First-principles data

When monoclinic ZnHgO2 [C2/c, No. 15] (biaxial ε∥ = -3%, (001) plane) is calculated with PBEsol, the computed bandgap is 0.9 eV.
When SrZnSi [I41md] is calculated with PBEsol, the lowest zone-center optical phonon frequency (negative if imaginary) is 100.8 1/cm, the ρab (phonon-limited, 300 K) is 52.16 μΩ·cm, the phonon-limited resistivity along the c axis at 300 K is 164.2 μΩ·cm, the dimensionless electron–phonon coupling λel-ph is 0.398 and the mean free path of electrons at 300 K is 3.709 nm.
We ran r2SCAN on tetragonal MgZrZn6 [P4/mmm, No. 123] and found that its N(E) within ~0.2 eV of EF is 0.516 states/eV per atom.
We ran HSE06 on cubic MnPd2In [Fm-3m, No. 225] (under biaxial strain of +1.5% in the (001) plane, other dimensions fixed) and found that its computed bandgap is 0.0 eV.
When trigonal Rb2LiAlF6 [P-3m1, No. 164] is calculated with MGGAC, the electron effective mass m* is 0.56 m_e.
When cubic Ba2TlTaO6 [Fm-3m, No. 225] is calculated with r2SCAN (remark: without LO-TO splitting), the maximum zone-center phonon frequency (no LO-TO splitting) is 807 1/cm.
We ran r2SCAN on SrLaYF8 [C2] and found that its volumetric mass density is 4.984 g/cc, its average distance from each atom to its closest neighbor is 2.314 angstrom, its unit cell dimension a is 7.082 angstrom, its lattice parameter b is 10.52 angstrom, its c is 4.295 angstrom and its angle between the a and c axes of the conventional cell is 103.1 °.
When hexagonal CoCrN2 [P63mc, No. 186] (same cell size and shape as CoMoN2) is calculated with r2SCAN, the average distance from each atom to its closest neighbor is 1.985 angstrom and the average distance from the Cr site to its 6 nearest neighbors is 2.044 angstrom.
When cubic Sr2Ge [Fm-3m, No. 225] is calculated with PET-OMat-S (machine-learned potential), the vL (polycrystal) is 3.844 km/s, the transverse sound velocity vt of the polycrystalline aggregate is 2.340 km/s and the elastic Debye temperature θD is 229.3 K.
When trigonal CdZn2Se2Te [P3m1, No. 156] is calculated with LDA, the E_form is -0.5 eV per atom.
We ran r2SCAN on monoclinic Ta2WO8 [Cm, No. 8] (biaxial ε∥ = +2.25%, (001) plane) (remark: without LO-TO splitting) and found that its maximum zone-center phonon frequency (no LO-TO splitting) is 910 1/cm.
We ran optB88-vdW on monoclinic CsRbTl2Hg2S4 [P2, No. 3] and found that its electron effective mass m* is 0.41 m_e.
When trigonal ZrTa2Mo6 [P-31m, No. 162] is calculated with MS1, the N(E) within ~0.2 eV of EF is 0.606 states/eV per atom.
When ZrWNb2 [Fm-3m] is calculated with r2SCAN, the N(E) within ~0.2 eV of EF is 1.333 states/eV per atom, the average band velocity magnitude at EF is 4.993 10⁵ m/s, the directionally averaged bare plasma frequency is 7.755 eV and the bulk resistivity × MFP, directional mean is 4.734 10⁻¹⁶ Ω m².
We ran PBEsol on rhombohedral CdHg6Se7 [R3m, No. 160] and found that its lowest zone-center optical phonon frequency (negative if imaginary) is 14.24 1/cm.
When monoclinic K2Cu2SeS [C2/m, No. 12] is calculated with vdW-DF-cx (remark: doubtful: it includes the strain energy of another functional's geometry), the E_form is -0.8 eV per atom.
We ran rVV10 on HgP2 [P-3m1] and found that its GH is 13.95 GPa, its E_Hill is 36.48 GPa, its C11 is 107.4 GPa, its C12 is 21.42 GPa and its C13 is 10.15 GPa.
We ran optB88-vdW on orthorhombic MnCo [Pmma, No. 51] (under biaxial strain of +1% in the (001) plane, other dimensions fixed) and found that its N(E) within ~0.2 eV of EF is 1.091 states/eV per atom, its average band velocity magnitude at EF is 2.636 10⁵ m/s, its elastic strain energy is 4.181 meV per atom and its average in-plane stress (tensile positive) is 6.515 GPa.
We ran PET-OMat-S (machine-learned potential) on tetragonal Mg2NbRh4In [P4/mmm, No. 123] (remark: without LO-TO splitting) and found that its maximum zone-center phonon frequency (no LO-TO splitting) is 316 1/cm.
We ran PBEsol on Ga2AlN2Sb [Cm] and found that its N(E) within ~0.2 eV of EF is 0.214 states/eV per atom.
We ran PET-OMat-S (machine-learned potential) on TaRhPtCu [F-43m] (remark: without LO-TO splitting) and found that its maximum zone-center phonon frequency (no LO-TO splitting) is 183 1/cm.
We ran HSE06 on tetragonal Cs2MoF5 [P4/mmm, No. 123] (remark: not the ground state) and found that its net magnetic moment μ is 0.4 μ_B/atom.
When trigonal Sc3GaO6 [P-3m1, No. 164] is calculated with GW (G0W0 from HSE06), the computed lowest direct bandgap is 4.655 eV.
When orthorhombic V5Zn [Cmmm, No. 65] is calculated with PBEsol, the incompressibility is 180 GPa.